Calculated properties

r2SCAN+rVV10 run on HfAl2O5 in the amorphous state, reaction Hf-O + H2 → Hf-H + H-O of one molecule with one Hf-O bond, at one representative 2.11 Å Hf–O bond, attacked Hf coordinated by 8 O, leaving O by 2 Al and 1 Hf at 106° and 113° to that bond (remark: not checked against measurements; a learned potential made the glass; other bonds change too; the search is unsure in glasses with a metal) finished: pre-reactive complex energy relative to the separated reactants (free molecule and empty glass) = 1.43 eV